At the B3LYP-D4/C-PCM with no outer waters level, Hf(HO2)(OH)(H2O)5²⁺ (aq) (distorted dodecahedral, singlet, ligand bound by 1 O and 1 OH, protonated at coordinated O; ligand, in any protonation state: peroxide) shows a bond length from Hf to the ligand's O of 2.087 Å, a bond length from Hf to the ligand's OH of 2.320 Å, a bond length from Hf to hydroxide of 1.983 Å, a shortest bond length from Hf to water of 2.248 Å and a longest bond length from Hf to water of 2.293 Å.

At the B3LYP-D4/C-PCM with no outer waters level, [Hf(SO3)(OH)2(H2O)3](aq) (pentagonal bipyramidal, singlet, ligand bound by 2 O; ligand, in any protonation state: sulfite) shows a bond length from Hf to the ligand's O of 2.193 Å, a shortest bond length from Hf to hydroxide of 1.999 Å, a longest bond length from Hf to hydroxide of 2.045 Å, a shortest bond length from Hf to water of 2.269 Å and a longest bond length from Hf to water of 2.326 Å.